Crystal & Space group & Case & Theory & Remark & Largest atomic magnetic moment calculated with the RPBE functional [μB] \\
\hline
tetragonal terbium iron silicide TbFeSi & P4/nmm, #129 & compare: mixture & RPBE & 4f moments left out & 0.00 \\